Y5Ru4Ni (P4/mmm), (101) facet, 6.6 Å thick film | MVS | density of states within about 0.2 eV of the Fermi level 0.873 states/eV per atom
Sc2NbB6 (P6/mmm) | HSE03 | density of states within about 0.4 eV of the Fermi level 0.149 states/eV per atom
MoCo2Pt (I-4m2) | BLYP | magnetic moment 0.41 μB per atom
ScCu6Si2 (P4/mmm), lutetium incorporated on the scandium sublattice, on 1 of 4 sublattice sites | r²SCAN+SOC (remark: doubtful: it includes the strain energy of another functional's geometry) | substitution energy -0.19 eV
LuIr3B2 (P6/mmm), scandium incorporated on the lutetium sublattice, on 1 of 6 sublattice sites | r2SCAN meta-GGA | lattice constant a 5.420 Å | lattice constant c 3.093 Å | mean distance from the doped site to its 20 nearest neighbours 3.110 Å | change in volume per atom -0.372 %
CaRh2Al2 (P4/nmm), (100) facet, 8.5 Å thick film | r2SCAN meta-GGA | mean distance to the nearest neighbour 2.536 Å | distance between the film's outermost nuclei 6.465 Å | shortest distance between two atoms 2.383 Å
Na2HOBr (P21/m) | MACE-MPA-0+D3(BJ) (machine-learned potential) | shear modulus (Hill average) 13.78 GPa | Young's modulus (Hill average) 35.54 GPa | Poisson's ratio (Hill average) 0.289 | longitudinal speed of sound in a polycrystal 4.000 km/s | transverse speed of sound in a polycrystal 2.178 km/s | elastic Debye temperature 285.1 K
YCu2Si2, (100) film, approximately 8 Å thick, with Ag on the outermost Cu sites | HISS | calculated band gap 0.00 eV
Zr5Rh2Pt (Fmmm), Fe substituting for Rh, 1 in 8 | r2SCAN meta-GGA | density of states within about 0.4 eV of the Fermi level 1.000 states/eV per atom
AgInSn3 (C2/m) | GGA-PBEsol | volume 25.5 Å³ per atom
Co3TlInO8 (Cm) | OFR2 | calculated band gap 0.00 eV
ordered Nb3Te0.5S0.5 (Pm-3) | M06-SX | calculated band gap 0.00 eV